Simulation summary

We ran r²SCAN on BiPd (space group P6₃/mmc) and found that its width of the central 80% of the occupied Pd d states is 2.92 eV.